## orthorhombic TlInSiS₄ (space group Pnma, #62)
r2SCAN+rVV10 results
hole mass (along a): 1.3 m_e
hole mass (along c): 7.0 m_e
hole mass (along b): 8.2 m_e